DFT results

r2SCAN with HSE06's shift gives amorphous Si31Se50Te19 (remark: a learned potential made the glass) an index of refraction at 1550 nm of 2.311. r2SCAN with HSE06's shift gives non-crystalline Ge<sub>5</sub>Sb<sub>42</sub>Te<sub>53</sub> (remark: a learned potential made the glass) an index of refraction at 1550 nm of 5.140. r2SCAN with HSE06's shift predicts that non-crystalline Ag<sub>11</sub>As<sub>31</sub>S<sub>58</sub> (remark: a learned potential made the glass) has an index of refraction at 1550 nm of 2.653. r2SCAN with HSE06's shift gives non-crystalline As<sub>19</sub>Ge<sub>6</sub>S<sub>75</sub> (remark: a learned potential made the glass) an index of refraction at 1550 nm of 2.242. r2SCAN with HSE06's shift predicts that non-crystalline Ge<sub>40</sub>Se<sub>38</sub>Si<sub>22</sub> (remark: a learned potential made the glass) has an index of refraction at 1550 nm of 3.416. r2SCAN with HSE06's shift predicts that non-crystalline Ge<sub>29</sub>S<sub>64</sub>Te<sub>7</sub> (remark: a learned potential made the glass) has an index of refraction at 1550 nm of 2.154. r2SCAN with HSE06's shift gives amorphous Ge48Se32S20 (remark: a learned potential made the glass) an index of refraction at 1550 nm of 3.312. r2SCAN with HSE06's shift gives non-crystalline As<sub>5</sub>Se<sub>72</sub>Sn<sub>14</sub>Te<sub>9</sub> (remark: a learned potential made the glass) an index of refraction at 1550 nm of 2.910.